{"formula": "cesium arsenide (0001)", "sg": "P6_3cm, no. 185", "xc": "r2SCAN+rVV10", "E_surf [J/m²]": 0.2}
{"formula": "Ti3N2S (20-21)", "sg": "P6_3/mmc, no. 194", "xc": "r²SCAN", "E_surf [J/m²]": 1.5}
{"formula": "Cu2Hg2CdBe3Al2Te10 (010)", "sg": "C2, no. 5", "xc": "r2SCAN+rVV10", "E_surf [J/m²]": 0.5}
{"formula": "4H-indium arsenide (10-10)", "sg": "P6_3mc, no. 186", "measured": "InAs (F-43m): surface energy = 0.43 J/m² (single crystal, (110) face, indentation)", "xc": "r2SCAN+rVV10", "E_surf [J/m²]": 0.8}
{"formula": "Bi3B4Br5", "sg": "P1", "case": "(001) surface", "xc": "r2SCAN+rVV10", "remark": "may be polar", "E_surf [J/m²]": 0.3}
{"formula": "ArHgXe34 (11-22)", "sg": "P-6m2, no. 187", "xc": "r2SCAN+rVV10", "E_surf [J/m²]": 0.1}
{"formula": "tetragonal Cu3AsS4 (112)", "xc": "r²SCAN", "E_surf [J/m²]": 0.4}
{"formula": "Li3MgCd2Te3Br3 (190)", "sg": "Pmn2_1, no. 31", "xc": "r²SCAN", "E_surf [J/m²]": 0.2}
{"formula": "rubidium perrhenate (111)", "sg": "Pbcn, no. 60", "xc": "r²SCAN", "E_surf [J/m²]": 0.1}
{"formula": "antiperovskite Ni3ZnC (111)", "case": "non-spin-polarized", "xc": "r²SCAN", "E_surf [J/m²]": 2.0}
{"formula": "Sc2TiAl6", "sg": "I41/amd", "case": "(100) surface", "xc": "r²SCAN", "E_surf [J/m²]": 1.5}
{"formula": "CdZnSeS (01-18)", "sg": "R3m, no. 160", "xc": "r²SCAN", "E_surf [J/m²]": 0.3}
{"formula": "Ba-Au-Sn compound BaAu2Sn", "sg": "P6_3/mmc, no. 194", "case": "(10-11) surface", "xc": "r²SCAN", "remark": "perhaps lowered by a distortion", "E_surf [J/m²]": 0.7}
{"formula": "half-Heusler LiGaSn (310)", "xc": "r²SCAN", "E_surf [J/m²]": 0.9}
{"formula": "MAX-phase V2GaC (0001)", "xc": "r²SCAN", "E_surf [J/m²]": 2.5}
{"formula": "ZrCu", "sg": "Cmcm", "case": "(111) surface", "xc": "r²SCAN", "E_surf [J/m²]": 1.7}